DFT results

[r2SCAN+SOC] HfTiN [Cmmm]: mean density of states in a window of roughly ±0.2 eV centred on EF = 0.425 states/eV per atom
[LDA] MoSiC2 [P63mc, #186], (10-10) in-plane biaxial strain of +2%: mean density of states in a window of roughly ±0.2 eV centred on EF = 0.378 states/eV per atom
[PBEsol] Fe4GeSi3 [R3], +2% biaxial strain in the (0001) plane: a-axis length = 6.425 Å, c-axis length = 7.689 Å, ρ_calc = 6.891 g cm⁻³, mean nearest-neighbour (NN) spacing = 2.302 Å, d_min(Fe–first shell) = 2.302 Å, distance from Fe to its farthest first-shell neighbor = 2.801 Å
[HSE06@PBE] ReWNbS6, 2D sheet (remark: doubtful: the step to a band edge, which was taken from another method's bands, may not hold here): theoretical bandgap energy = 1.87 eV